Computed values

Formula  Symmetry  Case  Functional  Electron effective mass m* [m₀]
zabuyelite (lithium carbonate)  C2/c, no. 15  -2.25% isotropic strain within the (100) plane  PBE  1.82